We ran r2SCAN+rVV10 on BaAu2S2 (space group I41/amd) (at 300 K) and found that its frequency at 50% cumulative lattice thermal conductivity for 100 nm grains is 39 cm-1 and its frequency at 90% cumulative lattice thermal conductivity for 100 nm grains is 75 cm-1.
When pyrochlore Y2Pt2O7 (T/K = 300) is calculated with r2SCAN, the frequency at 50% cumulative lattice thermal conductivity for 100 nm grains is 88 cm-1 and the frequency at 90% cumulative lattice thermal conductivity for 100 nm grains is 197 cm-1.
When EuPSe3 (space group #14) (T/K = 300) is calculated with r2SCAN+rVV10, the frequency at 50% cumulative lattice thermal conductivity for 100 nm grains is 32 cm-1 and the frequency at 90% cumulative lattice thermal conductivity for 100 nm grains is 81 cm-1.
We ran r2SCAN on NZP-type KHf2(PO4)3 (T/K = 300) and found that its frequency at 50% cumulative lattice thermal conductivity for 100 nm grains is 68 cm-1 and its frequency at 90% cumulative lattice thermal conductivity for 100 nm grains is 213 cm-1.
We ran r2SCAN on half-Heusler YAuSn (space group F-43m) (at 600 K) and found that its frequency at 50% cumulative lattice thermal conductivity for 100 nm grains is 51 cm-1 and its frequency at 90% cumulative lattice thermal conductivity for 100 nm grains is 122 cm-1.
We ran r2SCAN on AgInCr4S8 (space group F-43m) (at 600 K) and found that its frequency at 50% cumulative lattice thermal conductivity for 100 nm grains is 59 cm-1 and its frequency at 90% cumulative lattice thermal conductivity for 100 nm grains is 193 cm-1.
We ran r2SCAN on Sc4N2S3 (space group #12) (T/K = 600) and found that its frequency at 50% cumulative lattice thermal conductivity for 100 nm grains is 106 cm-1 and its frequency at 90% cumulative lattice thermal conductivity for 100 nm grains is 299 cm-1.
We ran r2SCAN on PdPtTeO6 (space group #163) (T/K = 600) and found that its frequency at 50% cumulative lattice thermal conductivity for 100 nm grains is 83 cm-1 and its frequency at 90% cumulative lattice thermal conductivity for 100 nm grains is 169 cm-1.